We ran ωB97M-V/SMD//B3LYP-D4 on the aqueous cleavage of the Si-O bond of Si(OSiH3)F2-OSiH3 (a cluster model of SiO2) by HF2⁻ (6 further explicit waters, etchant at 1 mol/L, associative path) (remark: this method missed its lab check; the change with temperature is unreliable) and found that its activation free energy at 80 °C (largest rise from the reactants or any earlier minimum) is 42.0 kJ mol⁻¹ and its log10 of the Eyring rate constant per bond (s⁻¹) at 80 °C and 1 M etchant is 6.7.

We ran ωB97M-V/SMD//B3LYP-D4 on the aqueous cleavage of the Si-C bond of Si(OH)F2-CH3 (a cluster model of a low-k organosilicate) by H3PO4 (3 further explicit waters, etchant at 1 mol/L, associative path) (remark: this method missed its lab check; the change with temperature is unreliable) and found that its activation free energy at 80 °C (largest rise from the reactants or any earlier minimum) is 178.3 kJ mol⁻¹, its log10 of the Eyring rate constant per bond (s⁻¹) at 80 °C and 1 M etchant is -13.5, its activation free energy at 160 °C (largest rise from the reactants or any earlier minimum) is 196.2 kJ mol⁻¹ and its log10 of the Eyring rate constant per bond (s⁻¹) at 160 °C and 1 M etchant is -10.7.

When HCl-induced Hf–N bond rupture in the oxidized hafnium nitride surface model HfF<sub>3</sub>-NHHf(OH)<sub>3</sub> under aqueous conditions (pathway with the new ligand coordinating to the metal first, 3 additional explicit waters, preformed etchant complex at 1 mol/L) is calculated with ωB97M-V/SMD//B3LYP-D4 (remark: this method missed its lab check; the change with temperature is unreliable; the metal has fewer neighbors than in many solids, so may react far more easily than its film; the metal may hold too few waters; ωB97M-V's barriers on metals are below measured ones; forms with a further bridge, which can be much lower, were left out), the activation free energy at 80 °C (largest rise from the reactants or any earlier minimum) is 66.5 kJ mol⁻¹ and the log10 of the per-bond transition state theory rate in s⁻¹ at 80 °C with 1 M preformed etchant complex is 3.0.

When hydrolysis of the Si–N bond in the silicon nitride cluster model SiF<sub>3</sub>-N(SiH<sub>3</sub>)<sub>2</sub> by water in aqueous solution (+6 explicit H2O, pure H2O, associative) is calculated with ωB97M-V/SMD//B3LYP-D4 (remark: this method missed its lab check; the change with temperature is unreliable; the vibrations don't confirm a saddle; ωB97M-V's Si-N barriers are far below those from measured etch rates), the activation free energy at 80 °C (largest rise from the reactants or any earlier minimum) is 43.0 kJ mol⁻¹, the log10 of the reaction rate per bond in 1/s from the Eyring equation for pure water at 80 °C is 6.5, the activation free energy at 160 °C (largest rise from the reactants or any earlier minimum) is 56.9 kJ mol⁻¹ and the log10 of the reaction rate per bond in 1/s from the Eyring equation for pure water at 160 °C is 6.1.

When the cleavage of the Si-H bond of SiH<sub>2</sub>(CH<sub>3</sub>)-H (a cluster model of hydrogen-rich SiC or SiCO) by HF<sub>2</sub>⁻ in aqueous solution (3 extra explicit H2O, [etchant] = 1 M, associative pathway) is calculated with ωB97M-V/SMD//B3LYP-D4 (remark: this method missed its lab check; the change with temperature is unreliable), the activation free energy at 80 °C (largest rise from the reactants or any earlier minimum) is 88.4 kJ mol⁻¹ and the log10 of the Eyring rate constant per bond (s⁻¹) at 80 °C and 1 M etchant is -0.2.

When the aqueous oxidation of the Si-Si bond of SiH2(NH2)-SiH3 (a cluster model of silicon-rich nitride) by peracetic acid (3 further explicit waters, etchant at 1 mol/L, multistep oxidation) is calculated with ωB97M-V/SMD//B3LYP-D4 (remark: this method missed its lab check; the change with temperature is unreliable; probably overstates the barrier, as another protonated group would leave first), the activation free energy at 80 °C (largest rise from the reactants or any earlier minimum) is 45.2 kJ mol⁻¹ and the log10 of the Eyring rate constant per bond (s⁻¹) at 80 °C and 1 M etchant is 6.2.

When Ge–Ge bond scission in GeH(OH)<sub>2</sub>-GeH<sub>3</sub> (Ge cluster model) by aqueous OH⁻ in the presence of N(CH<sub>3</sub>)<sub>4</sub>⁺ (1 M pre-complexed etchant, +3 explicit H2O, associative route) is calculated with ωB97M-V/SMD//B3LYP-D4 (remark: this method missed its lab check; the change with temperature is unreliable; ωB97M-V's barriers for Ge and SiGe are far above those from measured etch rates), the activation free energy at 80 °C (largest rise from the reactants or any earlier minimum) is 76.9 kJ mol⁻¹ and the log10 of the per-bond transition state theory rate in s⁻¹ at 80 °C with 1 M preformed etchant complex is 1.5.

When the aqueous cleavage of the B-O bond of BF2-OSi(OH)3 (a cluster model of borosilicate glass) by F⁻ (3 further explicit waters, etchant at 1 mol/L, associative path) is calculated with ωB97M-V/SMD//B3LYP-D4 (remark: this method missed its lab check; the change with temperature is unreliable; the vibrations don't confirm a saddle), the Gibbs energy of activation at 80 °C taken as the largest increase from the reactants or any preceding minimum on or off the reaction path is 96.0 kJ mol⁻¹ and the log10 of the Eyring rate constant per bond (s⁻¹) at 80 °C and 1 M etchant is -1.3.

We ran ωB97M-V/SMD//B3LYP-D4 on the SiF<sub>3</sub>-Si(SiH<sub>3</sub>)(GeH<sub>3</sub>)<sub>2</sub> SiGe cluster model with its Si-Si bond oxidized by HO<sub>2</sub>⁻ in aqueous solution (3 more waters included explicitly, 1 mol dm⁻³ etchant, oxidation proceeds stepwise) (remark: this method missed its lab check; the change with temperature is unreliable) and found that its activation free energy at 80 °C (largest rise from the reactants or any earlier minimum) is 39.6 kJ mol⁻¹ and its log10 of the Eyring rate constant per bond (s⁻¹) at 80 °C and 1 M etchant is 7.0.

We ran ωB97M-V/SMD//B3LYP-D4 on cleavage of Si-O in Si(CH<sub>2</sub>OH)(OH)<sub>2</sub>-OSiH<sub>3</sub> by HF in water, Si(CH<sub>2</sub>OH)(OH)<sub>2</sub>-OSiH<sub>3</sub> being a cluster model of either a low-k film or a silane monolayer (3 extra explicit H2O, [etchant] = 1 M, associative pathway) (remark: this method missed its lab check; the change with temperature is unreliable) and found that its activation free energy at 80 °C (largest rise from the reactants or any earlier minimum) is 63.3 kJ mol⁻¹ and its log10 of the Eyring rate constant per bond (s⁻¹) at 80 °C and 1 M etchant is 3.5.

We ran ωB97M-V/SMD//B3LYP-D4 on neutral aqueous hydrolysis of SiF<sub>3</sub>–OSi(OH)<sub>3</sub> (a cluster mimicking SiO<sub>2</sub>) at the Si–O bond (+6 explicit H2O, pure H2O, associative) (remark: this method missed its lab check; the change with temperature is unreliable) and found that its activation free energy at 80 °C (largest rise from the reactants or any earlier minimum) is 30.0 kJ mol⁻¹, its log10 of the reaction rate per bond in 1/s from the Eyring equation for pure water at 80 °C is 8.4, its activation free energy at 160 °C (largest rise from the reactants or any earlier minimum) is 47.7 kJ mol⁻¹ and its log10 of the reaction rate per bond in 1/s from the Eyring equation for pure water at 160 °C is 7.2.

We ran ωB97M-V/SMD//B3LYP-D4 on Ga-N bond breaking by HF(aq) plus H<sub>3</sub>O⁺(aq) in GaN modeled as a GaF<sub>2</sub>(H<sub>2</sub>O)-NHGa(OH)<sub>2</sub>(H<sub>2</sub>O) cluster (pathway with the new ligand coordinating to the metal first, 3 additional explicit waters, preformed etchant complex at 1 mol/L) (remark: this method missed its lab check; the change with temperature is unreliable; the metal has fewer neighbors than in many solids, so may react far more easily than its film; the metal may hold too few waters; ωB97M-V's barriers on metals are below measured ones; forms with a further bridge, which can be much lower, were left out) and found that its activation free energy at 80 °C (largest rise from the reactants or any earlier minimum) is 60.4 kJ mol⁻¹ and its log10 of the per-bond transition state theory rate in s⁻¹ at 80 °C with 1 M preformed etchant complex is 3.9.

When the aqueous cleavage of the Zr-O bond of Zr(OH)2F-OZr(OH)3 (a cluster model of ZrO2) by HF with H3O⁺ (3 further explicit waters, etchant at 1 mol/L, its parts already together, a path on which the metal first binds the new group) is calculated with ωB97M-V/SMD//B3LYP-D4 (remark: this method missed its lab check; the change with temperature is unreliable; the metal has fewer neighbors than in many solids, so may react far more easily than its film; the metal may hold too few waters; ωB97M-V's barriers on metals are below measured ones; forms with a further bridge, which can be much lower, were left out), the activation free energy at 80 °C (largest rise from the reactants or any earlier minimum) is 52.7 kJ mol⁻¹ and the log10 of the per-bond transition state theory rate in s⁻¹ at 80 °C with 1 M preformed etchant complex is 5.1.

When the H<sub>3</sub>PO<sub>4</sub>-assisted hydrolysis of the Si–Si bond in the silicon cluster model SiH<sub>2</sub>(OH)-SiH<sub>3</sub> in aqueous solution (3 extra explicit H2O, [etchant] = 1 M, direct route, no adduct) is calculated with ωB97M-V/SMD//B3LYP-D4 (remark: this method missed its lab check; the change with temperature is unreliable), the activation free energy at 80 °C (largest rise from the reactants or any earlier minimum) is 125.3 kJ mol⁻¹, the log10 of the Eyring rate constant per bond (s⁻¹) at 80 °C and 1 M etchant is -5.7, the activation free energy at 160 °C (largest rise from the reactants or any earlier minimum) is 141.3 kJ mol⁻¹ and the log10 of the Eyring rate constant per bond (s⁻¹) at 160 °C and 1 M etchant is -4.1.

When hydrolytic cleavage of the tungsten–oxygen bond of the WO<sub>3</sub> model compound WO<sub>2</sub>(OH)-OWO<sub>2</sub>OH by H<sub>3</sub>O⁺ in aqueous acid (hydrolytic pathway, 1 M etchant, 3 added explicit waters) is calculated with ωB97M-V/SMD//B3LYP-D4 (remark: this method missed its lab check; the change with temperature is unreliable; the metal has fewer neighbors than in many solids, so may react far more easily than its film; the metal may hold too few waters; ωB97M-V's barriers on metals are below measured ones; forms with a further bridge, which can be much lower, were left out), the activation free energy at 80 °C (largest rise from the reactants or any earlier minimum) is 43.7 kJ mol⁻¹, the log10 of the Eyring rate constant per bond (s⁻¹) at 80 °C and 1 M etchant is 6.4, the activation free energy at 160 °C (largest rise from the reactants or any earlier minimum) is 54.2 kJ mol⁻¹ and the log10 of the Eyring rate constant per bond (s⁻¹) at 160 °C and 1 M etchant is 6.4.

When the aqueous cleavage of the Ge-O bond of Ge(OH)3-OGe(OH)3 (a cluster model of GeO2) by H3PO4 (1 further explicit water, etchant at 1 mol/L, associative path) is calculated with ωB97M-V/SMD//B3LYP-D4 (remark: this method missed its lab check; the change with temperature is unreliable), the activation free energy at 80 °C (largest rise from the reactants or any earlier minimum) is 44.8 kJ mol⁻¹, the log10 of the Eyring rate constant per bond (s⁻¹) at 80 °C and 1 M etchant is 6.2, the activation free energy at 160 °C (largest rise from the reactants or any earlier minimum) is 62.4 kJ mol⁻¹ and the log10 of the Eyring rate constant per bond (s⁻¹) at 160 °C and 1 M etchant is 5.4.